First-principles data

HfO$_{2}$ with a four-coordinated vacancy next to tin under Δμ(O) = −3.9 eV conditions; r²SCAN (Freysoldt); depth of the first electron: 2.25 eV; optical depth of the first electron: 3.83 eV; correlation energy U: -0.518 eV